DFT results

PBE predicts that MoMg (Pm-3m, no. 221) has a volume per atom of 17 Å³/atom.